{"formula": "LaAcCl6", "sg": "P-6", "xc": "G0W0 from r2SCAN", "offset of the lowest direct bandgap above the fundamental bandgap in one-shot GW before excitonic corrections [eV]": 0.00}
{"formula": "BeCaF4", "sg": "I41/a, no. 88", "xc": "G0W0 from r2SCAN", "offset of the lowest direct bandgap above the fundamental bandgap in one-shot GW before excitonic corrections [eV]": 0.00}